DFT results

When Cu2 Lu2 Pb1 S6 Sr1 (Amm2) (uniaxial [100] strain of +1.5%, laterally clamped) is calculated with HSE06, the mean distance to the nearest neighbour is 2.509 Å, the shortest distance from Sr to its first shell of neighbours is 2.981 Å and the longest distance from Sr to its first shell of neighbours is 3.092 Å.
We ran r2SCAN on ordered Hf0.5Zr0.5Cr3N4 (Fmmm) (constrained to the HfZrTi6N8 lattice) and found that its mean distance to the nearest neighbour is 2.128 Å and its mean distance from the Cr site to its 6 nearest neighbours is 2.155 Å.
When intermetallic TiPdZn6 (C2/m) (constrained to the TiPdAu6 lattice) is calculated with r2SCAN, the mean distance to the nearest neighbour is 2.762 Å and the mean distance from the Zn site to its 12 nearest neighbours is 2.891 Å.
When Nb (Im-3m) (+1.6% biaxial strain in the (110) plane, other dimensions held) is calculated with r2SCAN, the mean distance to the nearest neighbour is 2.874 Å, the shortest distance from Nb to its first shell of neighbours is 2.874 Å and the longest distance from Nb to its first shell of neighbours is 2.905 Å.
When intermetallic Ta2Au (C2/m) (constrained to the V2Au lattice) is calculated with r2SCAN, the mean distance to the nearest neighbour is 2.623 Å and the mean distance from the Ta site to its first shell of neighbours is 2.774 Å.
When intermetallic Fe5Co6Pb (Immm) (constrained to the Fe5Co6Ga lattice) is calculated with PBEsol, the mean distance to the nearest neighbour is 2.354 Å and the mean distance from the Pb site to its 8 nearest neighbours is 2.527 Å.
When Kr (R-3m) is calculated with HSE06+D3 (remark: doubtful: two programs disagree under rev-vdW-DF2), the mean distance to the nearest neighbour is 4.285 Å, the lattice constant c is 31.50 Å and the shortest distance from Kr to another atom is 4.284 Å.
We ran r2SCAN on AsGa3N4 (Pmm2) (on the lattice of InGa3N4) and found that its mean distance to the nearest neighbour is 1.970 Å and its mean distance from the As site to its 4 nearest neighbours is 2.149 Å.